First-principles data

We ran r2SCAN+rVV10 on the reaction AlCH3(g) + NH2* → NH(AlH(CH3))* (insertion in a surface bond) at a surface Al atom on otherwise H-covered AlN(0001) (H on three top atoms in four, a neighbouring Al bears H, 1.00 nm² cell) (remark: not checked against measurements; a lower path may exist; the path was followed in a higher electronic state; the surface has already gained unpaired spins; the surface rearranged as it relaxed) and found that its forward reaction barrier from the adsorbed state is 0.86 eV.

We ran PBEsol on a Sb adatom on Mo(100) (remark: the same calculation in r2SCAN+rVV10 missed its lab check on barriers; probably depends on the cell's size) and found that its exchange-mechanism migration barrier of the adatom at the surface is 1.714 eV.

We ran r2SCAN+rVV10 on a surface Co atom (bonded to 9 Co, and to Zn of the adsorbate; level with the adsorbate-free surface's top heavy atom; one of 3 alike) beside the adsorbed product of the step ZnEt2 → ZnEt* + Et* on bare (0001)-oriented cobalt surface (coverage = 1.19/nm2) (remark: the product may have lower forms) and found that its minimum Co–Co bond length is 2.40 Å, its maximum bond distance r_max(Co–Co) is 2.46 Å and its distance from surface Co to the bonded Zn atom of the adsorbate is 2.50 Å.

When the first transition state in the aqueous cleavage of the Si-O bond of Si(OSi(OH)3)F2-OSi(OH)3 (a cluster model of SiO2) by HF2⁻ (3 further explicit waters, etchant at 1 mol/L, associative path; at this point: Si-F forms) is calculated with B3LYP-D4/C-PCM, the distance between the central Si and the leaving O is 1.610 Å, the absolute value of the imaginary frequency is 211 cm⁻¹, the r(Si–F, forming) is 2.298 Å and the forming bond–leaving group bond angle is 83 deg.

When gaseous InH(OH) (name: hydrido(hydroxo)indium) is calculated with G0W0@ωB97X-D3(BJ)//ωB97X-D3(BJ) (remark: not checked against measurements), the vertical ionization energy from occupied level 7 (counted from the HOMO, degenerate levels as one) is 15.7 eV, the vertical ionization energy from occupied level 8 (counted from the HOMO, degenerate levels as one) is 24.7 eV, the vertical ionization energy from occupied level 9 (counted from the HOMO, degenerate levels as one) is 25.0 eV and the vertical ionization energy from occupied level 10 (counted from the HOMO, degenerate levels as one) is 29.5 eV.

When the reaction Hf(NH2)CpCl2* → HfCpCl2* + NH2* on Hf/N-terminated HfN(100) is calculated with optB88-vdW//rev-vdW-DF2 (remark: the same calculation in rev-vdW-DF2 missed its lab check), the forward barrier E_a,fwd, referenced to the adsorbed reactant is 0.86 eV.

When a Nb atom occupying an Al lattice site (Nb_Al) in alpha-Al₂O₃ (R3̄c) (charge 0, spin 1, about C3 symmetry, nucleus: Al with 6 O at 1.84 to 1.98 Å, 3.57 Å from the atom with the most spin, mean of 3 alike) is calculated with r2SCAN on HSE06 geometries, the atomic spin population (Voronoi partitioning) is 0.004 electrons.

We ran LAK on r2SCAN geometries on sodium-doped ZnTe (F-43m) with a dopant concentration of 2.8×10²⁰ atoms/cm³ (1.56% of the zinc replaced) (neutral dopants in a periodic supercell, lattice constants fixed at the undoped r2SCAN+rVV10 values, without SOC) (remark: not checked against measurements) and found that its L-valley offset from the conduction band edge in the undoped material is 0.255 eV and its doping-induced shift of the L valley relative to the conduction band edge is 0.002 eV.

We ran LAK on r2SCAN geometries on a Zn atom (neighbours O at 1.89, 1.99 and 2.05 Å; H at 1.64 Å; nearest metal In at 3.00 Å; 1.64 Å from the defect) at an O vacancy holding two H (charge 0; as two H on metals; the missing O was bonded to 3 In and 1 Zn; nearest metals In at 2.2 Å, Zn at 2.2 Å, In at 2.3 Å, In at 2.5 Å and Ga at 3.2 Å) in In-Ga-Zn oxide (amorphous, 4:1:1 metal atomic ratio) (remark: such values missed their lab check; a learned potential made the glass) and found that its zinc-67 quadrupolar coupling C_Q is 20.4 MHz and its η (EFG) is 0.72.

We ran r2SCAN on Zn_i at the 90° Sb-core Shockley partial in GaSb (F4̄3m) (Burgers vector 1/6⟨112⟩, line along ⟨110⟩, glide plane (111), core structure: glide set, with the double-period reconstruction, one defect per 17.3 Å of line) (remark: this method missed its lab check in Si; the core shifts or is rebuilt, so it depends on the defects' spacing; includes the potential of a charged line, which depends on the cell) and found that its dislocation binding energy for a Fermi level 0.07 eV above the valence band maximum, positive if attractive is 0.93 eV and its dislocation binding energy for a Fermi level 0.35 eV above the valence band maximum, positive if attractive is 1.49 eV.

When gaseous Ir(CH3C(O)O)F5 is calculated with ωB97M-V//ωB97X-D3(BJ) (remark: the doublet is spin-contaminated, so the true gap may be twice this; strong spin-orbit coupling is left out), the doublet–quartet energy difference E(doublet) − E(quartet) is 36.0 kJ mol⁻¹.

When N at an interstitial site (Nᵢ) in C (Fd3̄m) (q = 0, C2v) is calculated with r2SCAN, the d_min(N–C) at the defect is 1.268 Å and the net spin magnetic moment is 1 μ_B.